Simulation summary

formula & symmetry & case & method & remark & result & experiment \\
\hline
SrMn2As2 & P-3m1 & - & DFT-PBEsol & not the ground state & net magnetic moment μ 0.93 μB/atom & - \\
Mg2NiAg & P4/mmm & - & DFT-HSE06 & - & average DOS within approximately ±0.2 eV of the Fermi level 0.362 states/eV per atom; mean magnitude of the group velocity on the Fermi surface 7.926 10⁵ m/s & - \\
TaHfW3 & I4mm & - & rev-vdW-DF2 & doubtful: it includes the strain energy of another functional's geometry & ΔEf -0.01 eV/atom & - \\
MgZn5Te6 & P3m1 & - & PET-OMat-S (machine-learned potential) & without LO-TO splitting & maximum zone-center phonon frequency (no LO-TO splitting) 276 cm^-1 & - \\
NaCl-type mercury selenide & - & - & DFT-r2SCAN & - & unit-cell parameter a 5.738 Å; theoretical density 9.831 g/cm3; mean nearest-neighbour distance 2.869 Å; mean bond length at the Hg site for 6-fold coordination 2.869 Å & HgSe (sphalerite, F-43m): density 8.25 g/cm³ \\
Ti2Pd2NiCuZn2 & P-4m2 & - & DFT-PBEsol & - & lowest optical phonon frequency at Γ (imaginary shown as negative) 47.92 cm^-1 & - \\
β-TiCu3 & - & uniaxial strain ∥ [100]: -1.5%, transverse dimensions constant & PET-OMAD-S (machine-learned potential) & - & strain energy per atom 2.510 meV/atom; uniaxial stress (tension positive) -4.337 GPa & - \\
HfPtGe2 & P4/nmm & - & DFT-HSE06 & - & elastic tensor component C33 212.7 GPa; elastic tensor component C44 81.11 GPa; Poisson's ratio (Hill) 0.290; polycrystalline P-wave velocity 4.212 km/s; aggregate shear-wave velocity VS 2.289 km/s; ΘD (elastic) 295.6 K & - \\
HfV2C3 & P-3m1 & - & DFT-PBEsol & - & ρ0λ within the basal plane 13.81 10⁻¹⁶ Ω m²; c-axis resistivity scaling figure of merit (ρ0λ) 16.23 10⁻¹⁶ Ω m²; Poisson's ratio (Hill) 0.211; polycrystalline P-wave velocity 8.025 km/s; aggregate shear-wave velocity VS 4.854 km/s; ΘD (elastic) 745.0 K & - \\
FeRuRh10 & C2/m & - & PET-OMat-S (machine-learned potential) & not the ground state & arithmetic mean of the Voigt and Reuss shear moduli 144.2 GPa; E_Hill 351.3 GPa; highest Γ-point phonon frequency of the simulation cell 240.9 cm^-1; ΔH_mix relative to RuRh5 (Cmmm) and FeRh5 (Cmmm) 0.928 meV/atom; Poisson's ratio (Hill) 0.218; polycrystalline P-wave velocity 5.797 km/s & - \\
Zr2AgSi & P4/mmm & - & WC & - & average DOS within approximately ±0.2 eV of the Fermi level 0.739 states/eV per atom; mean magnitude of the group velocity on the Fermi surface 3.916 10⁵ m/s & - \\
In2AlGaN3Sb & Pm & - & DFT-r2SCAN & - & theoretical density 6.025 g/cm3; mean nearest-neighbour distance 2.062 Å; unit-cell parameter a 5.922 Å; b-axis lattice constant 3.556 Å; lattice parameter c 6.415 Å; conventional unit cell angle β 90.08 degrees & - \\
Ba3O2S & P-3m1 & - & DFT-PBEsol & - & volume 23.8 Å³/atom & - \\
Ca2PtInN & P4/mmm & - & PET-OMat-S (machine-learned potential) & without LO-TO splitting & maximum zone-center phonon frequency (no LO-TO splitting) 745 cm^-1 & - \\
Fe5Sn & P-3m1 & - & SOGGA11 & - & volume 13.8 Å³/atom & - \\
SnSi3CGe3 & Amm2 & - & PET-OMAD-S (machine-learned potential) & without LO-TO splitting & maximum zone-center phonon frequency (no LO-TO splitting) 648 cm^-1 & - \\